Computed values

According to PET-OMat-S (machine-learned potential), Pt3Te3SeS2 (space group R3) has a compression modulus of 49 GPa.
At the PBE level, trigonal Ba1 Mg1 N2 Na2 O8 (space group P-3, trigonal) shows a compression modulus of 69 GPa.
At the PBEsol level, hexagonal Al2 Cu1 N4 Si1 (space group P-6m2, hexagonal) shows a compression modulus of 211 GPa.
At the SevenNet-l3i5 (machine-learned potential) level, trigonal C1 N1 Nb1 Zr1 (space group P3m1, trigonal) shows a compression modulus of 280 GPa.
At the PET-OMat-S (machine-learned potential) level, trigonal Al1 As1 Ga2 P2 (space group P3m1, trigonal) shows a compression modulus of 72 GPa.
According to SevenNet-0 (machine-learned potential), monoclinic intermetallic Ni3Ga4 (space group C2/m, monoclinic) has a compression modulus of 99 GPa.
At the PET-MAD-S 1.6 (machine-learned potential) level, monoclinic Ge2 Nb1 Si2 W1 (space group C2/m, monoclinic) shows a compression modulus of 163 GPa.
According to SevenNet-0 (machine-learned potential), monoclinic Ag2 Cu2 In4 Ni3 Pd5 (space group Cm, monoclinic) has a compression modulus of 129 GPa.
According to MACE-MPA-0 (machine-learned potential), Si3GeN4O2 (space group P1) has a compression modulus of 112 GPa.
According to PET-OMat-S (machine-learned potential), monoclinic ordered SrCaSn0.75Ge0.25 (space group Pm, monoclinic) has a compression modulus of 28 GPa.
At the PET-MAD-S 1.6 (machine-learned potential) level, Ba4CdSnAs4 (space group Cm) shows a compression modulus of 34 GPa.
According to PBE, rhombohedral ordered Ta0.5Nb0.5Fe2Al (space group R-3m, rhombohedral) has a compression modulus of 217 GPa.
According to MACE-MPA-0 (machine-learned potential), Fe3NiAsP (space group Pmn21) has a compression modulus of 141 GPa.
At the PBE level, chalcopyrite copper aluminum selenide shows a compression modulus of 64 GPa. Experiment gives CuAlSe2 (I-42d) a bulk modulus of 84 GPa (chalcopyrite).
According to GFN1-xTB (tight binding), monoclinic Ge1 Si6 Sn5 (space group Cm, monoclinic) has a compression modulus of 71 GPa.
According to MACE-MPA-0 (machine-learned potential), wurtzite aluminium nitride (space group P6_3mc, hexagonal) has a compression modulus of 176 GPa. In the lab, it shows a bulk modulus of 208 GPa (wurtzite).